Within PBEsol ΔSCF on HSE06+D3(BJ) geometries, a Mo atom (bonded to 5 S at 2.35 to 2.39 Å; 2.4 Å from the defect's centre; 3.0 Å into the monolayer MoS2 from the other interface) at an S vacancy (charge -1; spin moment 1 μB; 1.5 Å into the monolayer MoS2 from the interface) in a stack of a-SiO2-coated MoS2 monolayer (remark: atoms' shifts narrowly missed their lab check; one small model of the interface; includes a wider rearrangement of the stack; atoms move off their sites) is found to have an initial-state part of the Mo 3d shift (relative to the mean line inside the monolayer MoS2 without the defect) of -0.65 eV and a final-state (screening) part of the Mo 3d shift (relative to the mean line inside the monolayer MoS2 without the defect) of -0.10 eV.